Simulation summary

Hg3ZnSeSTe2 in Cm, no. 8 was studied in PET-OMAD-S (machine-learned potential), where its shear modulus (Hill average) equals 14.86 GPa, its Young's modulus (Hill average) equals 40.41 GPa, its highest zone-centre vibration of the computed cell equals 252.8 cm⁻¹, its energy of mixing from Hg3ZnSe2Te2 and Hg3ZnS2Te2 in the Cm structure equals 2.650 meV/atom, its Poisson's ratio (Hill average) equals 0.360 and its longitudinal speed of sound in a polycrystal equals 3.022 km/s.

Within r2SCAN, MgCd3O4 in Pm-3m, no. 221 is found to have a shear modulus (Hill average) of 62.25 GPa, a Young's modulus (Hill average) of 164.3 GPa, a Poisson's ratio (Hill average) of 0.320, a longitudinal speed of sound in a polycrystal of 5.758 km/s, a transverse speed of sound in a polycrystal of 2.965 km/s and an elastic Debye temperature of 426.2 K.